First-principles data

DFT (r2SCAN) gives MoRh2Cu intermetallic [P21/m] a formation energy from the elements of -0.2 eV/atom.
r2SCAN+D4 predicts that WO2I2 [I4/m] has a formation energy from the elements of -1.3 eV/atom.
DFT (r2SCAN) predicts that monoclinic germanium phosphide has a formation energy from the elements of 0.0 eV/atom. In the lab, it shows a formation enthalpy of -21 kJ/mol, or -0.109 eV/atom (298.15 K).
DFT (PBEsol) predicts that the molybdenum manganese carbide Mo3Mn2C [R3] has a formation energy from the elements of 0.0 eV/atom.
r2SCAN+rVV10 predicts that Ga2Ge3Bi5 [R-3m] has a formation energy from the elements of 0.1 eV/atom.
DFT (r2SCAN) gives GeSi [P3112] (nonmagnetic calculation) a formation energy from the elements of 0.1 eV/atom.
DFT (r2SCAN) predicts that LiHfNiAl intermetallic [F-43m] has a formation energy from the elements of -0.5 eV/atom.
r2SCAN+U gives the magnesium vanadium oxide MgV2O4 [I41/a] a formation energy from the elements of -2.7 eV/atom.
DFT (r2SCAN) gives Sr2TiSiO6 [C2] a formation energy from the elements of -3.3 eV/atom.
DFT (r2SCAN) gives TaGa7 intermetallic [P4/mmm] (nonmagnetic calculation) a formation energy from the elements of 0.0 eV/atom.
HSEsol gives the lead magnesium oxide Pb3Mg2O8 [C2/m] a formation energy from the elements of -1.3 eV/atom.
DFT (r2SCAN) predicts that Zn2PN3 [Imm2] has a formation energy from the elements of -0.5 eV/atom.
r2SCAN+rVV10 predicts that PmTaBr8 [P-1] has a formation energy from the elements of -1.5 eV/atom.
r2SCAN+U gives the manganese iron scandium oxide MnFeSc2O6 [P321] a formation energy from the elements of -2.9 eV/atom.
DFT (r2SCAN) predicts that lime (calcium oxide) has a formation energy from the elements of -3.2 eV/atom. Experiment gives CaO (Fm-3m) a formation enthalpy of -151.9 kcal/mol, or -3.294 eV/atom (rock-salt, 298 K).
DFT (r2SCAN) gives the zirconium titanium nitride ZrTi2N4 [Pnma] a formation energy from the elements of -1.7 eV/atom.
DFT (r2SCAN) gives the yttrium palladium ruthenium oxide YPdRuO5 [Pnma] a formation energy from the elements of -1.7 eV/atom.
r2SCAN+rVV10 predicts that NaSnSiN3 [Cc] (nonmagnetic calculation) has a formation energy from the elements of -0.7 eV/atom.
r2SCAN+U+rVV10 gives Cu2CoSbO5 [P-1] a formation energy from the elements of -1.1 eV/atom.
r2SCAN+rVV10 gives Sc2GeSe5 [P1] a formation energy from the elements of -1.3 eV/atom.
r2SCAN+U gives the copper iron fluoride CuFeF6 [R32] a formation energy from the elements of -2.2 eV/atom.
DFT (r2SCAN) gives the zirconium iron germanide ZrFe5Ge [Pnma] a formation energy from the elements of -0.1 eV/atom.
r2SCAN+rVV10 predicts that LiTl2CuSiTe4 [P1] has a formation energy from the elements of -0.4 eV/atom.
r2SCAN+rVV10 gives AgSc2O2(PO4) [P-1] a formation energy from the elements of -2.9 eV/atom.